Simulation summary

Crystal  System  Theory  Remark  Potential energy referenced to the undisturbed surface and a distant projectile [eV]
Si(100)-(2×1), with one H on each dimer atom, after adding 2.5 HCl per nm²  one impact of a neutral 25 eV Ar atom, incident along the normal, on a line that passes 0.89 Å from H 0.8 Å below the top and 0.40 Å from Si 2.1 Å below the top, slab at 0 K, at the moment of the greatest force on the projectile  DFT (r2SCAN)  not checked against measurements; one trajectory, not a mean  11.70